the RPA on the spins' coupling (on r²SCAN+U's orbitals) gives CoC6H2O4N2·4H2O [P-1, No. 2] (remark: too small to rank the orders) a lead of parallel spins by the RPA of 0.0 meV per magnetic atom.